2H-SnS2 (P-3m1), +1% biaxial strain in the (0001) plane
functional: LDA (VWN)
CBM effective mass: 0.36 m_0

wurtzite CdSe (P6₃mc, hexagonal), at 3 GPa
functional: GLLB-SC
CBM effective mass: 0.11 m_0
experiment: CdSe (wurtzite, P63mc) at ambient pressure: electron mass 0.13 m_e (300 K)